{"formula": "orthorhombic copper(II) oxide (CuO)", "sg": "Cmce, #64", "case": "+0.5% uniaxial strain along [100]", "xc": "DFT-r2SCAN", "longest O–neighbour distance in the first coordination sphere [angstrom]": 1.965, "mean transverse strain ε_trans [%]": -0.267}
{"formula": "La2Zr2O7", "sg": "C2/m", "case": "+3% biaxial strain in the (001) plane", "xc": "DFT-HSE06", "longest O–neighbour distance in the first coordination sphere [angstrom]": 2.024, "ε_zz (z normal to the (001) plane) [%]": -3.837}
{"formula": "triclinic C4H12F4O2Se2Sn2", "sg": "P-1, #2", "case": "at 0.5 GPa", "xc": "r²SCAN+D3(BJ)", "longest O–neighbour distance in the first coordination sphere [angstrom]": 1.715, "volumetric change [%]": -3.362}
{"formula": "Mg3SnSi2O8", "sg": "C2/m", "case": "+1% biaxial strain in the (100) plane", "xc": "DFT-HSE06", "longest O–neighbour distance in the first coordination sphere [angstrom]": 1.663, "ε_zz (z normal to the (100) plane) [%]": -1.318}
{"formula": "orthorhombic C12H8O4S4", "sg": "C2221, #20", "case": "+2.4% biaxial strain in the (001) plane", "xc": "r²SCAN+D3(BJ)", "longest O–neighbour distance in the first coordination sphere [angstrom]": 1.450, "ε_zz (z normal to the (001) plane) [%]": -0.983}
{"formula": "Nb12O29", "sg": "C2/m", "case": "+0.8% biaxial strain in the (100) plane", "xc": "DFT-r2SCAN", "longest O–neighbour distance in the first coordination sphere [angstrom]": 2.397, "ε_zz (z normal to the (100) plane) [%]": -0.764}
{"formula": "monoclinic La2TaNbO8", "sg": "C2, #5", "case": "-0.8% biaxial strain in the (100) plane", "xc": "DFT-HSE06", "longest O–neighbour distance in the first coordination sphere [angstrom]": 1.936}
{"formula": "MgGeO3", "sg": "P21/m", "case": "at 1 GPa", "xc": "HSE06+D3", "longest O–neighbour distance in the first coordination sphere [angstrom]": 1.774, "volumetric change [%]": -2.126}
{"formula": "orthorhombic Ca2MnO3", "sg": "Immm, #71", "case": "+1.2% uniaxial strain along [010]", "xc": "DFT-r2SCAN", "longest O–neighbour distance in the first coordination sphere [angstrom]": 2.403, "mean transverse strain ε_trans [%]": -0.266}
{"formula": "monoclinic CaIn2SiO6", "sg": "Cc, #9", "case": "-2.4% biaxial strain in the (001) plane", "xc": "DFT-r2SCAN", "longest O–neighbour distance in the first coordination sphere [angstrom]": 2.510, "ε_zz (z normal to the (001) plane) [%]": 1.824}
{"formula": "triclinic Na8Mo2N4SO3", "sg": "P1, #1", "case": "at 7.5 GPa", "xc": "DFT-r2SCAN", "longest O–neighbour distance in the first coordination sphere [angstrom]": 1.883, "volumetric change [%]": -12.45}
{"formula": "LaTeO", "sg": "Cmce", "case": "+1% biaxial strain in the (001) plane", "xc": "DFT-r2SCAN", "longest O–neighbour distance in the first coordination sphere [angstrom]": 2.530, "ε_zz (z normal to the (001) plane) [%]": -0.757}
{"formula": "orthorhombic dilead silicate (Pb2SiO4)", "sg": "Pnma, #62", "xc": "DFT-r2SCAN", "longest O–neighbour distance in the first coordination sphere [angstrom]": 1.653}
{"formula": "ScVO3", "sg": "Pnma", "case": "+0.5% uniaxial strain along [010]", "xc": "DFT-HSE06", "longest O–neighbour distance in the first coordination sphere [angstrom]": 2.392}
{"formula": "monoclinic HfGeN2O", "sg": "Cc, #9", "case": "-0.5% biaxial strain in the (001) plane", "xc": "DFT-HSE06", "longest O–neighbour distance in the first coordination sphere [angstrom]": 1.919, "ε_zz (z normal to the (001) plane) [%]": 0.494}
{"formula": "TcPdO4", "sg": "P21/c", "case": "-1.5% biaxial strain in the (001) plane", "xc": "DFT-r2SCAN", "longest O–neighbour distance in the first coordination sphere [angstrom]": 2.081, "ε_zz (z normal to the (001) plane) [%]": 1.338}